Calculated properties

Calculations on N$_{4}$NbO$_{2}$Sc$_{2}$Ta (Pm, no. 6) with HSE06 yield an average nearest-neighbor distance at the 8-coordinate Sc site of 2.417 Å.